Calculated properties

| formula | symmetry | case | method | remark | result | expt. |
|---|---|---|---|---|---|---|
| AlSb | - | ε_biax = +2% in the (001) plane | PW91 | - | hole effective mass (harmonic mean over directions) 0.155 m_e | unstrained AlSb (F-43m): hole mass = 0.4 m_e |
| Mg3Zn2S5 | I4/mmm | at 20 GPa | r2SCAN+rVV10 | - | hole effective mass (harmonic mean over directions) 0.451 m_e | - |
| anatase-type SnO₂ | - | at the lattice parameters of ZrO₂ | mBJ | - | hole effective mass (harmonic mean over directions) 7.135 m_e | - |
| In₃GaSe₃S | - | free-standing 2D crystal, biaxial strain ε_∥ = -0.75% | LDA | doubtful | hole effective mass (harmonic mean over directions) 8.789 m_e | - |
| GaAl2As3 | I-4m2 | +2% uniaxial strain along [001] | PBE+D3(BJ) | - | hole effective mass (harmonic mean over directions) 0.175 m_e; E_strain 2.156 meV per atom; tension-positive uniaxial stress 1.539 GPa | - |
| Al3B5N8 | Amm2 | at 4 GPa | r2SCAN+rVV10 | doubtful | hole effective mass (harmonic mean over directions) 1.074 m_e | - |
| Sr₂BN₂Br | R-3m | ε_biax = -1% in the (0001) plane | PBEsol | doubtful | hole effective mass (harmonic mean over directions) 3.136 m_e | - |
| TiSnS₄ | P3m1 | - | PBE+D3(BJ) | doubtful | hole effective mass (harmonic mean over directions) 0.760 m_e | - |
| Si₂GeO₆ | C222 | ε_biax = +2% in the (001) plane | PBEsol | doubtful | hole effective mass (harmonic mean over directions) 2.599 m_e | - |
| YSc₂GaN₄ | P2/m | - | PBEsol | - | hole effective mass (harmonic mean over directions) 0.318 m_e; Hill shear modulus 118.2 GPa; modulus of elasticity (Hill average) 294.0 GPa; Poisson's ratio from the Hill-averaged bulk and shear moduli 0.244; polycrystalline longitudinal sound velocity 8.026 km/s | - |
| InGaZnO4 | R3m | -1.2% uniaxial strain along [0001] | PBEsol | doubtful: the differences between the cells may be largely numerical noise or rounding | hole effective mass (harmonic mean over directions) 1.031 m_e | - |
| BaSrZr₂O₆ | Amm2 | - | LDA | doubtful | hole effective mass (harmonic mean over directions) 1.248 m_e | - |
| Na3BN2 | P21/c | -1.6% biaxial strain in the (100) plane | rev-vdW-DF2 | - | hole effective mass (harmonic mean over directions) 2.849 m_e | - |
| InGa₂AlO₆ | R3 | (0001) in-plane biaxial strain of +1%, no out-of-plane cell relaxation | PW91 | - | hole effective mass (harmonic mean over directions) 1.753 m_e | - |
| MgCdSn₂O₆ | R3 | ε_biax = +1% in the (0001) plane | PBE | - | hole effective mass (harmonic mean over directions) 2.392 m_e; E_strain 2.268 meV per atom; average in-plane normal stress (+ tensile, − compressive) 3.078 GPa | - |
| SrCaHf2O6 | Cmmm | - | r2SCAN+D3(BJ)-ATM | doubtful | hole effective mass (harmonic mean over directions) 0.685 m_e | - |
| ScGe2SbTe5 | P3m1 | -2.4% biaxial strain in the (0001) plane | rVV10 | - | hole effective mass (harmonic mean over directions) 0.157 m_e; E_strain 8.945 meV per atom; average in-plane normal stress (+ tensile, − compressive) -2.012 GPa | - |
| Sr₂GaTaO₆ | I4/m | ε_biax = +1% in the (001) plane | mBJ | doubtful | hole effective mass (harmonic mean over directions) 1.691 m_e | - |
| KLaMg₂O₄ | P4/mmm | - | PBEsol | doubtful | hole effective mass (harmonic mean over directions) 1.581 m_e | - |
| MgCdZnO₃ | P3m1 | +1.5% strain along the [1-100] axis, no transverse cell relaxation | WC | doubtful | hole effective mass (harmonic mean over directions) 1.112 m_e | - |
| SnO | - | free-standing 2D crystal, -3% uniaxial strain along the shortest lattice vector | PBEsol | - | hole effective mass (harmonic mean over directions) 2.818 m_e; E_strain -0.512 meV per atom; σ_2D (uniaxial, tensile positive) 0.131 N/m | - |
| ScCu₂InO₄ | C2/m | (001) in-plane biaxial strain of -3%, no out-of-plane cell relaxation | GLLB-SC | doubtful | hole effective mass (harmonic mean over directions) 2.607 m_e | - |
| SrCaZr2O6 | P4/mmm | - | LAK | doubtful | hole effective mass (harmonic mean over directions) 1.322 m_e | - |
| kyanite (Al₂SiO₅) | - | - | PBE | - | hole effective mass (harmonic mean over directions) 2.551 m_e | - |
| YNbO4 | Imm2 | - | PBEsol | doubtful | hole effective mass (harmonic mean over directions) 4.726 m_e | - |
| CdVAsO₆ | P-1 | - | PBEsol | doubtful | hole effective mass (harmonic mean over directions) 1.289 m_e | - |
| AlGaMgO4 | R3m | - | PBEsol | - | hole effective mass (harmonic mean over directions) 1.016 m_e | - |
| 21R-SiC | - | under uniaxial strain of +1.5% in the [1-100] direction | PBE | - | hole effective mass (harmonic mean over directions) 0.586 m_e | unstrained SiC (6H, P63mc): hole mass = 1 m_e (single overall value) |
| Zn₂GeTe₃ | P3m1 | - | LDA+SOC | - | hole effective mass (harmonic mean over directions) 0.306 m_e | - |
| Li₂BiNbO₆ | R3 | - | r2SCAN | doubtful | hole effective mass (harmonic mean over directions) 2.279 m_e | - |
| TlPbI3 | Cmcm | +1.5% shear strain between [001] and [100] | PBEsol | - | hole effective mass (harmonic mean over directions) 0.815 m_e | - |
| CaF₂ | Fm-3m | ε_biax = +1% in the (111) plane | r2SCAN | - | hole effective mass (harmonic mean over directions) 1.996 m_e; E_strain 1.122 meV per atom; average in-plane normal stress (+ tensile, − compressive) 1.340 GPa | - |